Computed values

Crystal  Symmetry  Functional  Remark  Result  measured
Li2TlSb  Fm-3m  HSE06  -  theoretical lowest direct bandgap 0.51 eV; calculated density 6.45 g/cc; energy above the lowest-energy combination of other phases 31 meV atom⁻¹  -
ZnBe4Se5  I-4m2  HSE06  -  theoretical lowest direct bandgap 3.49 eV  -
rhombohedral SrHfZrSnO₆  R3  HSE06  -  theoretical lowest direct bandgap 4.44 eV  -
orthorhombic NdTiTaO₆  Pmc2₁  HSE06  4f levels left out  theoretical lowest direct bandgap 4.58 eV  -
ThSnI6  P-31c  HSE06  -  theoretical lowest direct bandgap 2.64 eV  -
BaPbHf2O6  Fm-3m  HSE06  -  theoretical lowest direct bandgap 4.49 eV; calculated density 9.24 g/cc; energy above the lowest-energy combination of other phases 39 meV atom⁻¹  -
orthorhombic CaGaAlO₄  Imma  HSE06  -  theoretical lowest direct bandgap 5.08 eV; calculated density 4.25 g/cc; energy above the lowest-energy combination of other phases 123 meV atom⁻¹  -
orthorhombic Tb₃Te₄Br  Pnma  r²SCAN  4f levels left out  theoretical lowest direct bandgap 0.85 eV  -
MgBe2N2  P-3m1  HSE06  -  theoretical lowest direct bandgap 6.55 eV  -
trigonal CaI₂  P3̄m1  HSE06+D3  -  theoretical lowest direct bandgap 5.24 eV; calculated density 4.27 g/cc; energy above the lowest-energy combination of other phases -694 meV atom⁻¹  density = 3.956 g/cm³
rhombohedral Cs₂TlSbI₆  R3̄  r²SCAN+rVV10  -  theoretical lowest direct bandgap 1.32 eV  -
hexagonal Al₁₀SiO₁₇  P6₃mc  HSE06  -  theoretical lowest direct bandgap 6.64 eV; calculated density 3.15 g/cc; energy above the lowest-energy combination of other phases 32 meV atom⁻¹  -
rhombohedral Tl₂CdAs₂Te₅  R3m  HSE06  -  theoretical lowest direct bandgap 0.88 eV  -
trigonal Y₂O₂(CN₂)  P3̄m1  HSE06  -  theoretical lowest direct bandgap 5.22 eV  -
monoclinic Li₃Ge₄Br₁₁  C2/m  HSE06  -  theoretical lowest direct bandgap 3.40 eV  -
orthorhombic KGeBrF₂  Pnma  HSE06  -  theoretical lowest direct bandgap 4.90 eV  -
monoclinic TlGeI₂Cl  Cm  HSE06  -  theoretical lowest direct bandgap 1.04 eV; theoretical E_g^SOC 0.93 eV  -
orthorhombic AlOBr  Iba2  HSE06  -  theoretical lowest direct bandgap 4.39 eV  -
trigonal CaMn₂Sb₂  P3̄m1  HSE06  -  theoretical lowest direct bandgap 1.95 eV  -
Ag2ZnSnS4  I-42m  HSE06  -  theoretical lowest direct bandgap 1.35 eV  -
alpha-quartz GeO₂  -  r²SCAN+rVV10  -  theoretical lowest direct bandgap 4.24 eV  band gap = 6.6 eV (hexagonal, quartz type)
monoclinic NaAgBi₂S₄  C2/m  HSE06  -  theoretical lowest direct bandgap 2.07 eV  -
CsCl-type TlCl  -  r²SCAN  -  theoretical lowest direct bandgap 2.51 eV  smallest direct gap = 3.41 eV (CsCl structure, 4.2 K, X6+ to X6-)
tetragonal Na₂BaSbH  P4/mmm  HSE06  -  theoretical lowest direct bandgap 1.25 eV; theoretical E_g^SOC 0.10 eV  -
rhombohedral Bi₂MgTeO₆  R3̄  HSE06  -  theoretical lowest direct bandgap 2.28 eV  -
zinc blende ZnTe  -  r²SCAN  -  theoretical lowest direct bandgap 1.77 eV  band gap = 2.25 eV (zinc blende)
trigonal KLiSiF₆  P3̄1c  HSE06  -  theoretical lowest direct bandgap 9.94 eV  -
monoclinic Li₂ZrF₆  C2/c  HSE06  -  theoretical lowest direct bandgap 7.96 eV  -
cubic LiRaCl₃  Pm3̄m  HSE06  -  theoretical lowest direct bandgap 6.00 eV  -
tetragonal Li₂HgSnTe₄  I4̄  HSE06  -  theoretical lowest direct bandgap 1.77 eV  -
La2AlRhO6  R-3  HSE06  -  theoretical lowest direct bandgap 3.51 eV  -
HoThSbO2  I4mm  r²SCAN  4f levels left out  theoretical lowest direct bandgap 1.09 eV  -